## the reaction Ru(MeCp)2* → Ru(MeCp)* + (MeCp)* on Ru(0001) precovered with 7.5 O per nm², 1.59 nm² cell
optB88-vdW//rev-vdW-DF2 results
remark: the same calculation in rev-vdW-DF2 missed its lab check on clean surfaces' barriers; the clean surface was searched harder than the layer; DFT didn't follow the whole path; the clean surface's value is doubtful
energy of the transition state less that on the clean surface, both relative to the gas: 0.33 eV

## elementary step MoO$_{2}$(acac)2(ads) → MoO(acac)2(ads) + O(ads) on H-precovered Mo(110) (4.6 H per nm²), 1.75 nm² cell, acac: acetylacetonate
RPBE//rev-vdW-DF2 results
remark: it binds differently on the clean surface
energy of the transition state less that on the clean surface, both relative to the gas: -0.07 eV

## reaction Rh(MeCp)(chd)* → Rh(chd)* + (MeCp)* on Rh(111) precovered with 7.6 O per nm², 1.57 nm² cell, chd: 1,3-cyclohexadiene
rev-vdW-DF2 results
remark: this method missed its lab check on clean surfaces' barriers; the layer has a lower arrangement that the search missed; the search may have missed a lower arrangement of the layer; the clean surface's value is doubtful; it binds differently on the clean surface
energy of the transition state less that on the clean surface, both relative to the gas: 0.96 eV